Calculated properties

GGA-PBEsol predicts that a (11-20)-oriented nickel carbide surface (P6322) (6.8 Å thick) has a γ_surf of 2.61 J m⁻².